DFT results

Crystal; System; Method; Remark; Relaxation energy (charge +1, from the geometry of charge 0) [eV]; Huang Rhys factor (charge +1, from the geometry of charge 0); Effective phonon energy (charge +1, along the +1/0 configuration coordinate) [meV]; Relaxation energy (charge 0, from the geometry of charge +1) [eV]; Huang Rhys factor (charge 0, from the geometry of charge +1); Effective phonon energy (charge 0, along the +1/0 configuration coordinate) [meV]
elemental silicon-I; Sb_Si–Au_Si center, M_tot = 1 μ_B at q = +1, M_tot = 2 μ_B at q = 0; DD-r²SCAN; "the spin is unsure; such values missed their lab check"; 0.10; 5.9; 17; 0.11; 6.5; 17